Computed values

According to CCSD(T)//ωB97X-D3(BJ), gaseous IMe (name: 1,3-dimethylimidazol-2-ylidene) has a vertical IP of 8.19 eV and an adiabatic ionisation energy of 7.80 eV.
At the CCSD(T)//ωB97X-D3(BJ) level, gaseous AsH2(OSiMe3) (name: (trimethylsiloxy)arsine) (remark: not checked against measurements) shows a vertical IP of 9.82 eV, an adiabatic ionisation energy of 8.84 eV, an EA_adiab of 0.03 eV and an E(neutral) − E(anion) at the anion's equilibrium geometry of 1.87 eV.
At the r2SCAN-D4//ωB97X-D3(BJ) level, gaseous Rh(acac)3 (name: tris(acetylacetonato)rhodium) (remark: not checked against measurements) shows a vertical IP of 6.94 eV, an adiabatic ionisation energy of 6.97 eV, an EA_adiab of 0.43 eV and an E(neutral) − E(anion) at the anion's equilibrium geometry of 1.69 eV.
According to r2SCAN-D4//ωB97X-D3(BJ), gaseous AsHPh (name: hydrido(phenyl)arsenic) (remark: not checked against measurements) has a vertical IP of 7.72 eV, an adiabatic ionisation energy of 7.66 eV, an EA_v of 1.36 eV, an EA_adiab of 1.42 eV and an E(neutral) − E(anion) at the anion's equilibrium geometry of 1.41 eV.
At the r2SCAN-D4//ωB97X-D3(BJ) level, gaseous C2F5CH2OH (name: 2,2,3,3,3-pentafluoro-1-propanol) (remark: this method's mean absolute error is over its lab check's limit) shows a vertical IP of 10.93 eV.
According to B2GP-PLYP-D3(BJ)//ωB97X-D3(BJ), gaseous Cu(NH3) (name: amminecopper) (remark: not checked against measurements) has a vertical IP of 5.85 eV, an adiabatic ionisation energy of 5.76 eV and an EA_v of 0.28 eV.
At the ωB97M-V//ωB97X-D3(BJ) level, gaseous SiF2(NH2)2 (name: diaminodifluorosilane) (remark: not checked against measurements) shows a vertical IP of 10.76 eV and an adiabatic ionisation energy of 9.74 eV.
At the ωB97M-V//ωB97X-D3(BJ) level, gaseous Mo(Me-amd) (name: (N,N'-dimethylacetamidinato)molybdenum) (remark: not checked against measurements) shows a vertical IP of 5.66 eV, an adiabatic ionisation energy of 5.19 eV and an EA_v of 0.22 eV.
According to ωB97M-V//ωB97X-D3(BJ), gaseous Nb(NtBu)(NEt2)2 (name: (tert-butylimido)bis(diethylamido)niobium) (remark: not checked against measurements) has a vertical IP of 6.01 eV, an adiabatic IE with rearrangement upon ionization of 5.58 eV, an EA_v of 0.32 eV, an EA_adiab of 0.49 eV and an E(neutral) − E(anion) at the anion's equilibrium geometry of 0.49 eV.
According to B2GP-PLYP-D3(BJ)//ωB97X-D3(BJ), gaseous Ta(SH)3 (name: tris(sulfanyl)tantalum) (remark: not checked against measurements; a ground state's spin is unsure; the neutral has a lower form) has a vertical IP of 7.75 eV, an adiabatic ionisation energy of 7.02 eV, an EA_v of 1.04 eV and an adiabatic electron affinity EA_ad (anion undergoes rearrangement) of 3.37 eV.
At the r2SCAN-D4//ωB97X-D3(BJ) level, gaseous PCl2(SMe) (name: dichloro(methanethiolato)phosphine) (remark: not checked against measurements) shows a vertical IP of 9.41 eV, an adiabatic ionisation energy of 8.67 eV, an EA_adiab of 1.35 eV and an E(neutral) − E(anion) at the anion's equilibrium geometry of 2.89 eV.
According to PBE0-D3(BJ)//ωB97X-D3(BJ), gaseous GaMe2(OMe) (name: methoxodimethylgallium) (remark: not checked against measurements) has a vertical IP of 9.40 eV and an adiabatic ionisation energy of 8.64 eV.
According to B2GP-PLYP-D3(BJ)//ωB97X-D3(BJ), gaseous pyrimidine has a vertical IP of 9.67 eV.
According to r2SCAN-D4//ωB97X-D3(BJ), gaseous GaH2Et (name: ethyldihydridogallium) (remark: this method's mean absolute error is over its lab check's limit) has a vertical IP of 9.49 eV.
According to CCSD(T)//ωB97X-D3(BJ), gaseous CClBrI2 (name: bromochlorodiiodomethane) has a vertical IP of 9.31 eV.
According to PBE0-D3(BJ)//ωB97X-D3(BJ), gaseous Cr(acac)2 (name: bis(acetylacetonato)chromium) (remark: not checked against measurements) has a vertical IP of 7.20 eV, an adiabatic ionisation energy of 6.43 eV, an EA_adiab of 0.25 eV and an E(neutral) − E(anion) at the anion's equilibrium geometry of 0.52 eV.
According to PBE0-D3(BJ)//ωB97X-D3(BJ), gaseous SiH2(CF3) (name: dihydrido(trifluoromethyl)silicon) (remark: not checked against measurements) has a vertical IP of 9.57 eV, an adiabatic IE with rearrangement upon ionization of 6.88 eV, an EA_v of 1.47 eV and an E(neutral) − E(anion) at the anion's equilibrium geometry of 2.70 eV.
At the CCSD(T)//ωB97X-D3(BJ) level, gaseous CF3OCH3 (name: methyl trifluoromethyl ether) shows a vertical IP of 12.39 eV and an adiabatic ionisation energy of 11.55 eV.
According to B2GP-PLYP-D3(BJ)//ωB97X-D3(BJ), gaseous WBr5 (name: tungsten pentabromide) (remark: not checked against measurements) has a vertical IP of 7.98 eV, an adiabatic ionisation energy of 7.99 eV, an EA_v of 3.04 eV, an EA_adiab of 3.29 eV and an E(neutral) − E(anion) at the anion's equilibrium geometry of 3.36 eV.
At the r2SCAN-D4//ωB97X-D3(BJ) level, gaseous SiMe2F(NHSiMe3) (name: fluorodimethyl(trimethylsilylamino)silane) (remark: not checked against measurements) shows a vertical IP of 8.86 eV and an adiabatic ionisation energy of 8.23 eV.
According to PBE0-D3(BJ)//ωB97X-D3(BJ), gaseous TiH4 (name: titanium tetrahydride) (remark: not checked against measurements) has a vertical IP of 11.07 eV, an adiabatic IE with rearrangement upon ionization of 7.21 eV, an EA_v of 1.32 eV, an EA_adiab of 1.72 eV and an E(neutral) − E(anion) at the anion's equilibrium geometry of 1.91 eV.
At the B2GP-PLYP-D3(BJ)//ωB97X-D3(BJ) level, gaseous BH(AsH3) (name: (arsine)hydridoboron) (remark: not checked against measurements; a ground state's spin is unsure; a species has a lower, rearranged form; the neutral has a lower form) shows a vertical IP of 6.93 eV, an adiabatic IE with rearrangement upon ionization of 6.22 eV and an adiabatic electron affinity EA_ad (anion undergoes rearrangement) of 3.74 eV.
At the r2SCAN-D4//ωB97X-D3(BJ) level, gaseous Si(NMe2)(OMe)3 (name: (dimethylamino)trimethoxysilane) (remark: not checked against measurements) shows a vertical IP of 8.04 eV and an adiabatic ionisation energy of 7.40 eV.
According to r2SCAN-D4//ωB97X-D3(BJ), gaseous RuCl3 (name: ruthenium trichloride) (remark: not checked against measurements) has a vertical IP of 9.35 eV, an adiabatic ionisation energy of 9.25 eV, an EA_v of 2.73 eV, an EA_adiab of 3.38 eV and an E(neutral) − E(anion) at the anion's equilibrium geometry of 3.82 eV.